| crystal | space group | system | method | magnetic moment per atom [Bohr magnetons per atom] |
|---|---|---|---|---|
| NiClI | R3m, rhombohedral | ultrathin sheet, 3L | PBE+D3(BJ) | 0.65 |